| Crystal | Case | Theory | Remark | Isotropic ¹H HFCC [MHz] | ¹H hyperfine coupling tensor principal component (smallest in magnitude) [MHz] | Intermediate-magnitude principal value of the ¹H hyperfine tensor [MHz] | Largest-magnitude principal value of the ¹H hyperfine tensor [MHz] |
|---|---|---|---|---|---|---|---|
| low-density a-InGaZnO4 (ρ = 4.75 g/cm³) | H atom (no metal; nearest O at 2.91 and 3.33 Å; H at 0.747 Å) at an O vacancy with two H 3.0 Å away (charge +1; as H2; the missing O was bonded to 1 Ga and 2 Zn; the metals nearest to the vacant site are Ga at 1.8 Å, Zn at 2.6 Å, Zn at 2.8 Å, In at 3.1 Å and Ga at 3.7 Å) | r2SCAN meta-GGA | not checked against measurements; a learned potential made the glass; the structure isn't a minimum in HSE06; this form is never the stable one in HSE06 | 3.0 | 1.4 | 2.0 | 5.5 |